Calculated properties

hcp Gd (space group P63/mmc) by RPBE => mean Fermi velocity 3.551 10⁵ m/s, largest spin moment on one atom 7.813 μB [measured: ordered moment = 6.44 μB (single crystal, for Gd, local 4f moment by spin density integration, below saturation at unstated measurement temperature, excludes conduction electron polarization, polarized neutron diffraction)]
1T-palladium ditelluride by PBE (remark: doubtful) => mean Fermi velocity 6.026 10⁵ m/s
CdAu3 (space group Pm-3m) by WC (remark: doubtful) => mean Fermi velocity 11.02 10⁵ m/s
niobium phosphide (space group P-6m2) by LDA => mean Fermi velocity 3.115 10⁵ m/s
L10 NiCu (space group P4/mmm) by r²SCAN => mean Fermi velocity 3.067 10⁵ m/s
PtAu (space group P-6m2) by PBEsol => mean Fermi velocity 7.262 10⁵ m/s
ordered Hf0.5Zr0.5N (space group P-6m2) by r²SCAN (remark: doubtful) => mean Fermi velocity 5.902 10⁵ m/s
Cd3Pd (space group Pm-3m) by PBEsol => mean Fermi velocity 11.72 10⁵ m/s
PtAg3 (space group Pm-3m) by LDA => mean Fermi velocity 8.354 10⁵ m/s
ordered Ta0.5Nb0.5Ru (space group P4/mmm) by PBE (remark: doubtful) => mean Fermi velocity 3.701 10⁵ m/s
PdAu (space group R-3m) by rSCAN => mean Fermi velocity 5.668 10⁵ m/s
MgLa3 (space group Pm-3m) by PBEsol (remark: doubtful) => mean Fermi velocity 3.344 10⁵ m/s